Computed values

MgCd2ZnO4 (space group No. 156) was studied in SevenNet-0 (machine-learned potential), where its arithmetic mean of the Voigt and Reuss shear moduli equals 24.82 GPa, its VRH Young's modulus equals 68.86 GPa, its C11 equals 134.5 GPa, its C12 equals 81.44 GPa, its C13 equals 81.67 GPa and its C33 equals 160.3 GPa.
BiFeS3 (space group No. 160) (at 8 GPa) was studied in DFT-r2SCAN, where its electronic density of states near the Fermi level (within about 0.2 eV) equals 0.438 states/eV per atom, its electron spin polarization in an energy window around EF equals -40.51 % and its highest spin moment of any atom equals 2.280 Bohr magnetons.
Within DFT-PBE, geikielite (MgTiO3) (space group R-3) (+1% biaxial strain in the (0001) plane) is found to have a lattice strain perpendicular to the (0001) planes of -0.623 %.
A two-dimensional crystal of ZrSnS4 was studied in WC+SOC, where its theoretical energy band gap equals 0.2 eV.
Within MACE-MPA-0 (machine-learned potential), TiMoCo6 (space group P-6m2) is found to have a ΔEf of -0.1 eV atom⁻¹.
W2Mo3 (space group No. 166) was studied in DFT-PBEsol, where its electronic density of states near the Fermi level (within about 0.2 eV) equals 0.778 states/eV per atom.
Y2AlN3 (space group Immm) was studied in optB88-vdW (remark: doubtful), where its electron effective mass equals 0.30 m0.
Within DFT-PBEsol, CdZnS2 (space group P3m1) is found to have a hole effective mass (harmonic mean over directions) of 0.405 m0.
Pb7SSe3Te3 (space group No. 8) was studied in DFT-PBEsol, where its ΔEf equals -0.4 eV atom⁻¹.
A two-dimensional crystal of HfSSe was studied in SevenNet-0 (machine-learned potential) (remark: without LO-TO splitting), where its highest phonon wavenumber at q = 0 (without LO–TO splitting) equals 299 cm-1.
Within DFT-PBEsol, Cs2TiBrI5 (space group I4mm) is found to have a theoretical direct band gap of 0.755 eV.
TaNbAs2 (space group No. 25) was studied in DFT-r2SCAN, where its ΔEf equals -0.7 eV atom⁻¹.
Ti3V2Si3 (space group No. 193) (+3% biaxial strain in the (10-10) plane, other dimensions held) was studied in DFT-PBE, where its electronic density of states near the Fermi level (within about 0.4 eV) equals 0.747 states/eV per atom, its strain energy per atom equals 27.17 meV atom⁻¹ and its mean in-plane normal stress in the tension-positive convention equals 9.635 GPa.
Within DFT-PBEsol, Ti2RuAl3 (space group No. 119) (+2.4% biaxial strain in the (001) plane) is found to have a theoretical energy band gap of 0.0 eV.
RuIr2NbO8 (space group No. 35) was studied in PBE+U, where its net spin moment equals 0.0 μB per atom.
Within PET-OMAD-S (machine-learned potential), LaYS3 (space group P3m1) is found to have a cell volume per atom of 24 Å^3/atom.